First-principles data

According to rev-vdW-DF2, the reaction Ru(acac)2(CO)2* → Ru(CH3C(O)CHC(CH2)O)(acac)(CO)2* + H* on Ru(0001) precovered with 15.7 Si per nm² (1.59 nm² cell, acac: acetylacetonate) (remark: the search may have missed a lower arrangement of the layer; the barrier may be too low, as DFT didn't follow the whole path) has a d_TS(C-H), breaking bond of 1.68 Å, a magnitude of the imaginary frequency at the transition state in the rigid-slab approximation of 353 1/cm, a net charge on the adsorbate at the saddle point (Bader partitioning) of -1.01 e and a ZPVE correction to the forward barrier height of -0.17 eV.